DFT results

Formula; System; Theory; Remark; Result
N vacancy close to the Si3N4/GaN interface for the two polar orientations of GaN; 4.0 Å into the amorphous Si3N4 from interface 2, the N face, (000-1), of GaN against Si3N4, at a site bonded to 3 Si; DFT-r2SCAN; "one site in one model; a metastable level in HSE06; the defect moves or rebonds away from this site; the same calculation in HSE06 missed its lab check"; transition level above valence band of GaN (0/-1) 1.94 eV
oxygen vacancy (V_O) in the vicinity of the SiO2/GaN(1-100) interface; 4.3 Å into the amorphous SiO2 from interface 2, at a site bonded to 2 Si; DFT-HSE06; "one site in one model; a metastable level; this method missed its lab check"; "transition level above valence band of GaN (+1/0) 1.82 eV; transition level below conduction band of GaN (+1/0) 1.39 eV; transition level above valence band of amorphous SiO2 (+1/0) 2.96 eV; transition level below conduction band of amorphous SiO2 (+1/0) 4.51 eV"
nitrogen vacancy (V_N) in the vicinity of the Al2O3/GaN(0001) interface; 3.5 Å into the GaN from interface 2, the N face, (000-1), of GaN against Al2O3, at a site bonded to 4 Ga; TASK; "one site in one model; a metastable level in HSE06; not converged with the cell's size; the same calculation in HSE06 missed its lab check"; transition level above valence band of GaN (+3/+2) 0.24 eV
N vacancy near the interface of pseudomorphic Al0.25Ga0.75N on GaN(0001); 6.2 Å into the GaN from interface 2, the N face, (000-1), of GaN against Al0.25Ga0.75N, at a site bonded to 4 Ga; HISS; "one site in one model; a metastable level in HSE06; the same calculation in HSE06 missed its lab check"; "transition level above valence band of GaN (+3/+2) 0.90 eV; transition level above valence band of GaN (+2/+1) 0.84 eV"